Calculated properties

When the (10-11) surface plane of Po (space group R-3m) (13.1 Å thick layer) is calculated with DFT (LDA) (remark: doubtful), the surface formation energy is 0.35 J/m^2.

We ran SevenNet-0+D3(BJ) (machine-learned potential) on SrReF6 (space group Fm-3m) and found that its V/N is 20.9 Å³ per atom.

When Mg2Sc2Ir4B (space group I4/mmm) is calculated with HSE12s, the density of states N(E) averaged over approximately EF ± 0.2 eV is 0.201 states/eV per atom.

When Al4Ge2La3 (space group C2/m) is calculated with HSEsol, the density of states N(E) averaged over approximately EF ± 0.4 eV is 0.292 states/eV per atom.

We ran r²SCAN+D3(BJ)-ATM on Se4Sn3 (space group C2/m) and found that its V/N is 27.5 Å³ per atom.

When the neutral Al vacancy (V_Al) (next to 8 Cu) in Al2Cu8NiRu (space group P3m1) (36-atom simulation cell) is calculated with DFT-HSE06, the density of states N(E) averaged over approximately EF ± 0.4 eV is 0.335 states/eV per atom.

When the (1 0 1) surface plane of Co8Ta (space group I4/mmm) (9.6 Å thick layer) is calculated with DFT (LDA), the density of states N(E) averaged over approximately EF ± 0.2 eV is 1.350 states/eV per atom, the electron spin polarization in an energy window around EF is -60.63 % and the largest local spin magnetic moment μ_spin is 1.635 μB.

When the (10-10) surface plane of AgAlY (space group P-62m) (6.2 Å thick layer) is calculated with r²SCAN+SOC (remark: doubtful: it includes the strain energy of another functional's geometry), the surface formation energy is 1.39 J/m^2.

When the (10-11) surface plane of Al4Cu (space group R-3m) (12.1 Å thick layer) is calculated with HISS, the vacuum work function is 4.32 eV.

When a substitutional In impurity at the Pd site (In_Pd) (site 2 of 3) in Pd4Zr3 (space group R-3) (1 out of 16) is calculated with DFT-PBEsol, the substitutional energy is 0.91 eV.

When the neutral In vacancy (V_In) (site 2 of 3) in ordered In0.75Ga0.25P (space group I2_12_12_1) (32-atom simulation cell) is calculated with DFT-PBEsol, the avg. 1NN radial relaxation around the defect (+ outward, − inward) is -0.239 Å and the largest atomic shift in the host crystal is 0.286 Å.

We ran DFT-HSE06 on the (1 0 0) surface plane of GeTe2Y3 (space group Immm) (4.2 Å thick layer) and found that its vacuum work function is 3.15 eV.

When a (11-20) film of CY3 (~7 Å thick, outermost Y replaced by La) is calculated with DFT-r2SCAN, the vacuum work function is 2.50 eV.

When Ga substituting for Al in BaSb2Al2O7 (space group R32) (1 in 8) is calculated with TASK, the calculated width of the largest electronic gap close to EF is 4.668 eV and the calculated occupied-unoccupied gap is 4.668 eV.

When a neutral Hf vacancy in Hf2Ti3Rh (space group R-3m) (24-atom cell, from the pure elements) is calculated with DFT-PBEsol, the ΔEf is 4.05 eV.

When the (10-10) surface plane of Al6La2Zn3 (space group P-62m) (6.7 Å thick layer) is calculated with DFT-HSE06, the density of states N(E) averaged over approximately EF ± 0.2 eV is 0.510 states/eV per atom.

When the neutral As vacancy (V_As) (site 4 of 4) in As4Ga6NSb (space group Cm) (36-atom host supercell, chemical potentials taken from the elemental phases) is calculated with DFT-HSE06 (remark: doubtful: it includes the strain energy of another functional's geometry), the ΔEf is 2.72 eV.

We ran DFT (LDA) on the (001) surface of Pb5S2Se3 (space group Immm) (10.6 Å film) and found that its vacuum work function is 4.37 eV.

We ran DFT-HSE06 on a substitutional Rh impurity at the Ti site (Rh_Ti) in O2Ti-II (space group Pbcn) (1 out of 8) and found that its a is 4.517 Å, its b is 5.481 Å, its c-axis length is 4.917 Å, its average bond length at the dopant site (6 nearest neighbors) is 1.972 Å and its per-atom volume change ΔV/V0 is 0.341 %.

We ran DFT-r2SCAN on the (0 0 1) surface plane of Ni8W (space group I4/mmm) (5.3 Å thick layer) and found that its vacuum work function is 4.90 eV.

We ran DFT-HSE06 on GaRhZr (space group P-62m) and found that its density of states N(E) averaged over approximately EF ± 0.2 eV is 0.479 states/eV per atom.

We ran DFT-PBEsol on the (11-20) surface plane of ClF2K (space group R-3m) (10.8 Å thick layer) and found that its EA is 3.17 eV.

We ran r²SCAN+SOC on the (1 0 0) surface plane of Cu5Pd (space group Cmmm) (3.7 Å thick layer) (remark: doubtful: it includes the strain energy of another functional's geometry) and found that its surface formation energy is 1.74 J/m^2.

When the (11-20) surface plane of CrNSiTi (space group R3m) (4.3 Å thick layer) is calculated with DFT-PBEsol, the vacuum work function is 3.60 eV.